Compound & Space group & Theory & Atomic volume [Å3/atom] \\
\hline
Al₂InB₂N₅ & No. 44 & DFT-PBEsol & 9.2 \\